First-principles data

Within rev-vdW-DF2, Zr4O4TeS3 (I4mm) is found to have a formation energy of -2.56 eV per atom.
cubic RhAsS (001) (P2$_{1}$3) (14.4 Å thick) was studied in r2SCAN+D3(BJ), where its surface energy equals 1.54 J/m².